First-principles data

compound, symmetry, system, method, remark, result
methylated amorphous SiO2 with 2.8 Si-CH3/nm² and 1.4 OH/nm² (model of SiOCH), -, "reaction Ru(tmm)(CO)3 → Ru(tmm)(CO)2* + CO (Ru(tmm)(CO)3 = tricarbonyl(trimethylenemethane)ruthenium) at a full inhibitor layer of HCOOH (bound by HCOOH + OH* → CHO2* + H2O; 1.4 per nm²), 1.45 nm² slab cell, gas phase at 10 Pa", transition-state theory on r²SCAN+rVV10, not checked against measurements; an unconfirmed saddle; one patch of a glass that a learned potential made; the slab may have a lower form; with estimated vibrations, Arrhenius activation energy of the reaction from the adsorbed state (250 °C) 1.76 eV; log10 of the prefactor of the reaction from the adsorbed state in s⁻¹ (250 °C) 13.1; log10 of the rate constant of the reaction from the adsorbed state in s⁻¹ (250 °C) -3.9; log10 of the reverse rate constant in s⁻¹ (250 °C) 9.6; log10 of the reaction probability per collision (250 °C) -17.5
amorphous In-Ga-Zn oxide (In:Ga:Zn = 1:3:6), -, "O atom (bonded to 2 Ga and 1 Zn; 2.94 Å from the defect) at an O vacancy (charge 0; the missing O was bonded to 1 Ga and 3 Zn; nearest metals Zn at 1.5 Å, Ga at 1.5 Å, Zn at 2.0 Å, Zn at 2.3 Å and Zn at 3.4 Å)", DFT (r2SCAN), such values missed their lab check; a learned potential made the glass, quadrupole coupling C_Q of ¹⁷O 5.75 MHz; field-gradient asymmetry η 0.55
cubic nickel monoaluminide (NiAl), Pm-3m, γ-line for a rigid shift of 1/2[11-1] on the (112) plane, DFT (r2SCAN), -, slip vector length 2.480 Å
NiPd2Te2, Ibam, "r2SCAN structure, axes c < a < b", DFT-PBEsol, -, ballistic conductance per area (across the (001) plane) 0.421 ×10¹⁵ S/m²; ballistic conductance per area (across the (100) plane) 0.417 ×10¹⁵ S/m²; ballistic conductance per area (across the (010) plane) 0.428 ×10¹⁵ S/m²; ballistic conductance per area (across the (110) plane) 0.439 ×10¹⁵ S/m²; ballistic conductance per area (across the (101) plane) 0.417 ×10¹⁵ S/m²; ballistic conductance per area (across the (011) plane) 0.424 ×10¹⁵ S/m²
"silicon (111), monolayer chlorine-terminated (one Cl per top Si atom), after 5.2 Cl per nm² are replaced by fluorine", -, "removal of one surface atom as SiF4(g), 1.15 nm² surface cell", RPBE//r²SCAN+rVV10, not checked against measurements; an upper bound, "removal energy (at the easiest site found, with any ligands taken from the surface) 4.02 eV"
otherwise H-covered Si(001)-2×1, -, "reaction Ge2H6(g) → GeH3* + GeH3* (dissociative adsorption) at neighbouring atoms of two dimers in one row (bare Ge and bare Ge), 2.36 nm² cell", transition-state theory on r²SCAN+rVV10, this method missed its lab check on barriers, "log10 of the rate of crossing the barrier in s⁻¹ (from the gas at 1 Torr, per free site, 400 °C) 0.4; log10 of the rate of crossing the barrier in s⁻¹ (from the gas at 1 Torr, per free site, 600 °C) 0.6; log10 of the rate of crossing the barrier in s⁻¹ (from the gas at 1 Torr, per free site, 800 °C) 0.9; log10 of the rate of crossing the barrier in s⁻¹ (from the gas at 1 Torr, per free site, 1000 °C) 1.0; log10 of the rate constant of crossing the barrier in s⁻¹ (from the adsorbed state, 400 °C) 8.2; log10 of the rate constant of crossing the barrier in s⁻¹ (from the adsorbed state, 600 °C) 9.1"
ZrCl4 on fluorinated r-SnO2(110) with terminal and bridging F densities of 4.7 and 4.7 nm⁻², -, "molecular adsorption, coverage 0.78 nm⁻²", HSE06-D3//r²SCAN+rVV10, "not checked against measurements; partly dissociated, with a bond stretched by over 18%; depends on the slab's thickness; a bond of the surface opens", adsorption energy (negative if bound) -1.47 eV
the gas-phase dissociation GeH2(SMe2)⁺ → GeH2 + Me2S⁺, -, -, ωB97M-V//ωB97X-D3(BJ), not checked against measurements, dissociation energy at 0 K 2.26 eV
amorphous oxide of In and Zn in the atomic ratio 1:3, -, "O atom (bonded to 2 In and 3 Zn; 2.58 Å from the defect) at an O vacancy (charge 0; the missing O was bonded to 2 In and 2 Zn; nearest metals Zn at 1.5 Å, In at 1.9 Å, In at 2.4 Å, Zn at 2.6 Å and Zn at 3.0 Å)", HSE06 on r²SCAN geometries, such values missed their lab check; a learned potential made the glass; it may ionize in a larger cell; includes a lasting rearrangement of the glass, quadrupole coupling C_Q of ¹⁷O 1.74 MHz
magnesia (MgO), -, "Mg-site Ag (Ag_Mg), net charge -1 per defect, number density 1 x 10^20/cm^3, scattering by free charge carriers excluded", PBEsol (partly with r²SCAN force constants) + T-matrix and Boltzmann transport, the same calculation in r2SCAN missed its lab check on dopants that give free carriers; the defect's scattering is probably a little low, lattice thermal conductivity at 300 K (with only the defect's force-constant change) 42.6 W/(m K)
Cl on the Si site at the (103)[010] symmetric tilt grain boundary in C11b WSi2, -, 1.00 nm² per solute atom, DFT-PBEsol, not checked against measurements, segregation energy from a substitutional site in bulk WSi2 (negative if bound) (most stable site) -1.40 eV
"SiF3I adsorbate on TaSi2(10-12), Si-terminated", -, -, optB88-vdW//rev-vdW-DF2, the same calculation in rev-vdW-DF2 missed its lab check, "adsorption energy (negative if bound) -0.44 eV; formation energy (against HF(g), SiH4(g), HI(g) and H2(g)) -5.03 eV"